Computed values

Task: estimate the r2SCAN+rVV10 result for the neutral V_Bi defect (next to 3 Ca and 4 Zn) in Ca₂Zn₂Bi₃ (P-1) (supercell of 28 atoms).
Answer: density of states N(E) averaged over approximately EF ± 0.4 eV 0.247 states/eV per atom

Task: estimate the GGA-PBEsol result for a neutral Rh-on-Ru antisite in RuRhCo (P3m1) (27-atom cell).
Answer: density of states N(E) averaged over approximately EF ± 0.4 eV 1.288 states/eV per atom, spin polarisation near the Fermi level -9.18 % and maximum spin magnetic moment on a single atom 1.486 μ_B

Task: estimate the LDA result for the Sn_Ga defect (site 2 of 3) in Mg₂CuGa₈ (Cmmm) (on 1 of 24 sublattice sites).
Answer: density of states N(E) averaged over approximately EF ± 0.4 eV 0.363 states/eV per atom

Task: estimate the HSE06 result for the P_S defect (3-fold site) in LaCr₆S₈ (R-3) (on 1 of 16 sublattice sites).
Answer: density of states N(E) averaged over approximately EF ± 0.4 eV 0.219 states/eV per atom

Task: estimate the HISS result for Na substituting for Zr in Hf2ZrIrAu2Al3 (Amm2) (1 in 4).
Answer: density of states N(E) averaged over approximately EF ± 0.4 eV 0.374 states/eV per atom

Q: What does r2SCAN-L give for the B_C defect in Nb₂AuC (P6₃/mmc) (on 1 of 8 sublattice sites)?
A: The density of states N(E) averaged over approximately EF ± 0.4 eV is 0.571 states/eV per atom.

Q: What does r2SCAN+D3(BJ)+SOC give for Sb substituting for Ge (site 2 of 5) in Sn2Ge5 (P-1) (1 in 20)?
A: The density of states N(E) averaged over approximately EF ± 0.4 eV is 0.163 states/eV per atom.

Q: What does GGA-PBEsol give for Br substituting for Te (site 1 of 2) in La8GeP3Te4 (R-3m) (1 in 8)?
A: The density of states N(E) averaged over approximately EF ± 0.4 eV is 0.401 states/eV per atom.

Q: What does SOGGA give for ScNi4Cd (F-43m)?
A: The density of states N(E) averaged over approximately EF ± 0.4 eV is 0.822 states/eV per atom.

Q: What does LAK give for the neutral Nb_Ti defect (next to 6 Al, 2 Nb and 6 Ti) in Ti₃Nb₂Al₂ (R-3m) (supercell of 28 atoms)?
A: The density of states N(E) averaged over approximately EF ± 0.4 eV is 0.911 states/eV per atom.

Q: What does GGA-PBEsol give for the neutral Zn_Si defect in LaZn₃Si (I4mm) (supercell of 25 atoms)?
A: The density of states N(E) averaged over approximately EF ± 0.4 eV is 0.367 states/eV per atom.

Task: estimate the BEEF-vdW result for the Zn_Si defect in Mg₂LaSi₂ (P4/mmm) (on 1 of 16 sublattice sites).
Answer: density of states N(E) averaged over approximately EF ± 0.4 eV 0.363 states/eV per atom

Q: What does r²SCAN give for the neutral V_Cu defect in Pd₃CuZn₂ (P4/mmm) (supercell of 24 atoms)?
A: The density of states N(E) averaged over approximately EF ± 0.4 eV is 0.272 states/eV per atom.

Task: estimate the GGA-PBEsol result for the Pd_Ir defect in RuIr₃ (P6₃/mmc) (on 1 of 18 sublattice sites).
Answer: density of states N(E) averaged over approximately EF ± 0.4 eV 1.103 states/eV per atom

Task: estimate the r2SCAN+SOC result for Y substituting for Mo in MoIr3 (P63/mmc) (1 in 6).
Answer: density of states N(E) averaged over approximately EF ± 0.4 eV 0.531 states/eV per atom

Q: What does GGA-PBEsol give for rutile RuO₂?
A: The density of states N(E) averaged over approximately EF ± 0.4 eV is 0.683 states/eV per atom.